Within r2SCAN meta-GGA, RbCsO6 (Cmmm) is found to have a lowest optical-branch frequency at the BZ center (negative for an imaginary mode) of 29.59 cm-1. Within r2SCAN meta-GGA, ZrTi₂O₆ (Cm, #8) (7.5 GPa) is found to have a lowest optical-branch frequency at the BZ center (negative for an imaginary mode) of 120.6 cm-1, an average ε_∞ of 5.411 and a polarization-averaged long-wavelength refractive index of 2.326. Within DFT-LDA, Cu4Si (I4/m) is found to have a lowest optical-branch frequency at the BZ center (negative for an imaginary mode) of 149.4 cm-1. Al₄NPAs₂ (P4̄2m, #111) ((001) biaxial strain, ε_∥ = +2%, ε_⊥ = 0) was studied in GFN1-xTB (tight binding), where its lowest optical-branch frequency at the BZ center (negative for an imaginary mode) equals 83.62 cm-1. In6AsP3Sb2 (P1) was studied in DFT (PBEsol), where its lowest optical-branch frequency at the BZ center (negative for an imaginary mode) equals 40.19 cm-1. Cs₂Na₃LiSbAs (Pm, #6) was studied in r2SCAN meta-GGA, where its lowest optical-branch frequency at the BZ center (negative for an imaginary mode) equals 28.65 cm-1. BiSb₃O₈ (C2, #5) was studied in r2SCAN meta-GGA, where its lowest optical-branch frequency at the BZ center (negative for an imaginary mode) equals 61.78 cm-1, its average ε_∞ equals 4.889 and its polarization-averaged long-wavelength refractive index equals 2.211. KLiSO₄ (F4̄3m, #216) was studied in DFT (PBEsol), where its lowest optical-branch frequency at the BZ center (negative for an imaginary mode) equals -117.3 cm-1.